[r2SCAN+U+rVV10] NiGa2Cl8 (C2/c, No. 15): lattice vibrational free energy at 50 K = 34 meV atom⁻¹, lattice vibrational free energy at 100 K = 29 meV atom⁻¹, lattice vibrational free energy at 200 K = 9 meV atom⁻¹, lattice vibrational free energy at 298 K = -21 meV atom⁻¹, lattice vibrational free energy at 600 K = -157 meV atom⁻¹, lattice vibrational free energy at 1000 K = -395 meV atom⁻¹
[r2SCAN meta-GGA] Y2O2Se (P-3m1, No. 164), at 300 K: lattice thermal conductivity along the a axis within a single 100 nm grain = 10 W/m·K, lattice thermal conductivity along the b axis within a single 100 nm grain = 10 W/m·K, intragranular κ_lat along the c axis (grain size 100 nm) = 8.5 W/m·K
[r2SCAN+U] RbMnF4·H2O (C2/c): averaged Rb self-IFC = 37 N/m, averaged Mn self-IFC = 414 N/m, averaged O self-IFC = 581 N/m, averaged H self-IFC = 275 N/m, averaged F self-IFC = 114 N/m
[r2SCAN with spin–orbit coupling] K3MnCrO8 (R3m, No. 160), n-type carriers (remark: The undoped crystal's own electrons and holes change the coefficient by 10 μV/K or more up to 10¹⁸ per cm³ at 600 K and up to 10²⁰ at 900 K, and the second set's often at heavier doping and lower temperature too. Those values, of which some even have their sign reversed, hang on the gap, and on giving electrons and holes the same relaxation time. r2SCAN usually makes a gap too narrow. HSE06 gives these bands a gap of 2.05 eV; The electrons are so heavy that they may hop rather than move in bands, which the calculation assumes): thermopower S with 1e+18 carriers/cm³ at 300 K = -830 μV K⁻¹, thermopower S with 1e+19 carriers/cm³ at 300 K = -632 μV K⁻¹, thermopower S with 1e+20 carriers/cm³ at 300 K = -433 μV K⁻¹, thermopower S with 1e+21 carriers/cm³ at 300 K = -232 μV K⁻¹
[HSE06 with spin–orbit coupling] Ag2In2TeS3 (C2, No. 5), holes in the valence band: peak τ-scaled power factor σS²/τ at 300 K under the constraint abs(S) ≥ 100 μV K⁻¹ = 8.0 ×10¹⁰ W/(m K² s)
[r2SCAN meta-GGA] SrWN3 (P1): dNN(N–N) = 1.45 Å, nearest-neighbour bond length d(W–N) = 1.78 Å, nearest-neighbour bond length d(Sr–N) = 2.57 Å
[r2SCAN+U] Sr2VO4 (P21/c, No. 14): averaged Sr self-IFC = 112 N/m, averaged V self-IFC = 502 N/m, averaged O self-IFC = 176 N/m
[r2SCAN meta-GGA] AgSiF6 (P-1, No. 2), at 600 K: lattice thermal conductivity (kL) = 1.8 W/m·K, phonon thermal conductivity of the isotopically pure crystal = 1.8 W/m·K, lattice contribution to the thermal conductivity with 100 nm grains = 1.6 W/m·K, thermal diffusivity α (lattice only) = 0.55 mm²/s, CV = 3.18 MJ/(m³ K), specific-heat-weighted anharmonic phonon linewidth in percent of frequency = 7.8